Q: What does PBEsol give for LiZrCoSi (space group P-43m)?
A: The formation energy is -0.45 eV per atom.

Q: What does PBEsol give for SnCr2Nb6 (space group Imm2) ((001) plane strained biaxially by -3%)?
A: The volume is 16.0 Å³ per atom.

Task: estimate the HSE06+D3 result for C16H4Cl4N4 (space group P-1) (at 1.5 GPa).
Answer: lattice constant a 5.665 Å, lattice constant b 6.122 Å, lattice constant c 10.01 Å, density 1.973 g/cm³, mean distance to the nearest neighbour 1.312 Å and shortest distance from Cl to its first shell of neighbours 1.700 Å

Q: What does HSE06 give for Ta2CuO6 (space group Cmmm)?
A: The calculated band gap is 2.91 eV.
As measured, Ta2CuO6 (phase not stated) has a band gap of 2.4 eV.

Task: estimate the r²SCAN+SOC result for Nb8Sn3AuC4 (space group Imm2).
Answer: volume 15.6 Å³ per atom

Task: estimate the MACE-MPA-0 (machine-learned potential) result for Cu2AgSc2 (space group I4/mmm).
Answer: volume 17.4 Å³ per atom

Task: estimate the SCAN+rVV10 result for Sr6TeS4Se (space group C2/m) (at 0.5 GPa).
Answer: hole mass (harmonic mean over directions) 0.537 m_e

Q: What does PBEsol give for ordered Al4.5Ga1.5N (space group P-3m1)?
A: The volume is 15.6 Å³ per atom.

Q: What does PBEsol give for In4AgCo2Ti4 (space group P2/m) ((001) plane strained biaxially by -2.4%)?
A: The volume is 16.6 Å³ per atom.

Q: What does B3PW91 give for Sn2SSeTe2 (space group P2) (remark: doubtful: it includes the strain energy of another functional's geometry)?
A: The energy relative to the C2 order with 100% unlike pairs is 7.676 meV/atom.

Q: What does r2SCAN give for OsTa3 (space group Pm-3n) (uniaxial [110] strain of -1.5%)?
A: The density is 17.98 g/cm³, the mean distance to the nearest neighbour is 2.634 Å, the shortest distance from Ta to its first shell of neighbours is 2.563 Å, the longest distance from Ta to its first shell of neighbours is 3.169 Å and the mean transverse strain is 0.504 %.

Q: What does r²SCANh give for calcium ferrite-type Al2CaO4 (space group Pnma) ((001) plane strained biaxially by -1.5%)?
A: The calculated band gap is 6.31 eV.